Task: estimate the r2SCAN+rVV10 with HSE06 band edges result for a film of Au(111) on NaCl(001) (rock salt type).
Answer: n-SBH 3.73 eV

Q: What does r2SCAN with HSE06 band edges give for CoSi2 on Si(110), with segregated F (remark: this method failed its lab check)?
A: The n-SBH is 0.43 eV and the p-SBH is 0.69 eV.

Task: estimate the r2SCAN with HSE06 band edges result for a La5Si3 contact to In2AsP(001) (remark: this method failed its lab check).
Answer: n-SBH -0.23 eV and p-SBH 0.99 eV

Task: estimate the r2SCAN with HSE06 band edges result for WC on AlGaAs2(001) (remark: this method failed a lab check: a barrier's change between two contacts on one III–V crystal; this method failed a lab check: a barrier's change between two nitrides or other such compounds on Si or Ge).
Answer: n-SBH 0.89 eV and p-SBH 0.85 eV

Q: What does r2SCAN+rVV10 with HSE06 band edges give for Ir(111) on Al2O3(01−12) (corundum structure)?
A: The n-SBH is 4.56 eV.

Task: estimate the r2SCAN+rVV10 with HSE06 band edges result for a film of Au(111) on NaF(110) (rock salt type).
Answer: n-SBH 4.47 eV

Task: estimate the r2SCAN with HSE06 band edges result for a MgY contact to 3C-SiC(110) (remark: this method failed its lab check).
Answer: n-SBH 0.66 eV and p-SBH 1.56 eV

Q: What does r2SCAN+rVV10 with HSE06 band edges give for Pm-3m BaMoO3(110) deposited on P-4m2 InGaP2(100) [zincblende (110)] (remark: this method failed a lab check: a barrier's change between two metals on one substrate)?
A: The n-SBH is 0.74 eV and the p-SBH is 1.04 eV.

Task: estimate the r2SCAN with HSE06 band edges result for Al on Ga2AsSb(110) (remark: this method failed a lab check: a barrier's change between two contacts on one III–V crystal; this method failed a lab check: a barrier's change between two nitrides or other such compounds on Si or Ge).
Answer: n-SBH 0.19 eV and p-SBH 0.22 eV

Task: estimate the r2SCAN+rVV10 with HSE06 band edges result for Immm V3B4(110) deposited on R-3m BaNiF6(11-20) (remark: this method failed a lab check: a barrier's change between two metals on one substrate).
Answer: n-SBH 0.48 eV and p-SBH 3.50 eV

Q: What does r2SCAN+rVV10 with HSE06 band edges give for Fm-3m ErAs(100) deposited on F-43m ZnTe(100) (remark: this method failed a lab check: a barrier's change between two metals on one substrate; 4f levels left out)?
A: The n-SBH is 1.56 eV and the p-SBH is 0.48 eV.

Task: estimate the r2SCAN with HSE06 band edges result for AgZn on 4H-SiC(000-1) (remark: this method failed its lab check).
Answer: n-SBH 2.67 eV and p-SBH 0.47 eV

Q: What does r2SCAN+rVV10 with HSE06 band edges give for I4/mmm TiAl3(101) deposited on R3m GeTe(11-20) (remark: this method failed a lab check: a barrier's change between two metals on one substrate)?
A: The n-SBH is 0.41 eV.

Task: estimate the r2SCAN+rVV10 with HSE06 band edges result for a film of Bi(0001) on SiC(10−10) (4H structure).
Answer: n-SBH 1.41 eV

Q: What does r2SCAN+rVV10 with HSE06 band edges give for ML ZrS3 in contact with RuO2(110) (remark: this method failed a lab check: a barrier's change between two contacts, against spectra)?
A: The n-SBH is 0.808 eV and the p-SBH is 1.216 eV.

Q: What does r2SCAN with HSE06 band edges give for PdSn3 on ZnS(110) (remark: this method failed its lab check)?
A: The n-SBH is 1.51 eV and the p-SBH is 1.84 eV.

Task: estimate the r2SCAN+rVV10 with HSE06 band edges result for a film of Ag(111) on Na2O(111) (antifluorite type).
Answer: n-SBH 2.49 eV

Q: What does r2SCAN with HSE06 band edges give for ScPd3 on β-Ga2O3(100) (remark: this method failed its lab check)?
A: The n-SBH is 0.52 eV and the p-SBH is 3.67 eV.

Task: estimate the r2SCAN+rVV10 with HSE06 band edges result for C2/m Pt3Si(10-1) deposited on Pa-3 FeS2(100) (remark: this method failed a lab check: a barrier's change between two metals on one substrate).
Answer: n-SBH 0.27 eV and p-SBH 1.97 eV

Q: What does r2SCAN with HSE06 band edges give for a ZrIr2 contact to diamond(001) (remark: this method failed its lab check)?
A: The n-SBH is 4.19 eV and the p-SBH is 1.10 eV.

Q: What does r2SCAN+rVV10 with HSE06 band edges give for P6_3/mmc Hf(0001) deposited on R-3 ZnTiO3(0001) (remark: this method failed a lab check: a barrier's change between two metals on one substrate)?
A: The n-SBH is 0.57 eV and the p-SBH is 4.19 eV.

Task: estimate the r2SCAN+rVV10 with HSE06 band edges result for Pm-3m NdCd(100) deposited on Fm-3m CdO(100) (remark: this method failed a lab check: a barrier's change between two metals on one substrate; 4f levels left out).
Answer: n-SBH -1.46 eV and p-SBH 2.34 eV

Task: estimate the r2SCAN with HSE06 band edges result for a TaSi2 contact to Si(001), with Ag segregated at the interface (remark: this method failed its lab check).
Answer: n-SBH 0.55 eV and p-SBH 0.57 eV

Task: estimate the r2SCAN with hybrid band edges result for amorphous HfO1.71N0.19/ML MoSe2 (remark: a learned potential made the glass; this method failed its lab check).
Answer: electron barrier height 1.956 eV and hole barrier height 1.54 eV